First-principles data

formula  system  theory  remark  result
0.5 ML O(3-fold hollow)/Mo(110)-(2×1)  C atom (in C2H5O; bonded to 3 H and C) of reacted SiMe3(OEt) (split into C3H9Si (on O) and C2H5O (on Mo)), adsorption density 0.89 nm⁻²  r2SCAN+rVV10  other products may be lower  d_C-H 1.09 angstrom; d(C–C) 1.51 angstrom; perpendicular height above the outermost heavy atom of the adsorbate-free substrate 2.2 angstrom
amorphous SiO2 with 4.1×10¹⁴ OH/cm²  reaction [C2H3O2]* + MoOCl4 → Cl* + [C2H3O2]MoOCl3 at a full inhibitor layer of acetic acid (bound by AcOH + OH* → C2H3O2* + H2O; 3.4 per nm²), lateral cell area: 1.45 nm²  rev-vdW-DF2//r2SCAN+rVV10  not checked against measurements; one patch of a glass that a learned potential made; the slab has a lower form  ΔE_rxn (separated reactants → adsorbed products) -0.21 eV; overall reaction energy, separated reactants to separated products 0.13 eV